Calculated properties

C40 chromium disilicide; r2SCAN+rVV10; formation energy -0.27 eV/atom; vs experiment: formation enthalpy = -23.1 kcal/mol (298 K)
Zr15MnSi16 (C2); r2SCAN meta-GGA; formation energy -0.91 eV/atom
barium tetrafluorostannate (P4/nmm); r2SCAN+rVV10; formation energy -3.39 eV/atom
Cu2In5Zr4 (P2/m); r2SCAN meta-GGA; formation energy -0.34 eV/atom
Ag2HgS2SiTe2 (C2); r2SCAN+rVV10; formation energy -0.24 eV/atom
MgO10V5 (P1); r2SCAN+U+rVV10; formation energy -2.51 eV/atom
MnPRu (P-62m); r2SCAN meta-GGA; formation energy -0.66 eV/atom
Cs2PbTe3 (C2/m); r2SCAN+rVV10; formation energy -0.77 eV/atom